{"formula": "Ca4PdAu3Al4Ge4", "sg": "R3m", "xc": "DFT (r2SCAN)", "remark": "doubtful", "ΔE_mix vs. R3m CaPdAlGe and R3m CaAuAlGe [meV per atom]": -7.313}